crystal & symmetry & case & method & remark & result \\
\hline
Au$_{13}$Ag$_{3}$ & Amm2, #38 & lithium-for-silver substitution (next to 2 Ag and 10 Au), 1 in 6 & PET-OMat-S (machine-learned potential) & - & substitution energy -1.22 eV \\
HfSnS$_{2}$Te$_{2}$ & P2/m, #10 & ultrathin sheet, 1 layer & PET-OMat-S (machine-learned potential) & doubtful: it includes the strain energy of another functional's geometry & energy of formation -0.63 eV per atom \\
YPdZnGe$_{2}$ & I-4m2, #119 & antimony-for-germanium substitution, 1 in 10 & DFT (PBEsol) & - & density of states within about 0.4 eV of the Fermi level 0.240 states/eV per atom \\
Tl$_{2}$CdGeS$_{4}$ (100) surface & I-42m, #121 & 7.7 Å film & hybrid DFT (HSE06) & - & surface energy 0.13 J/m² \\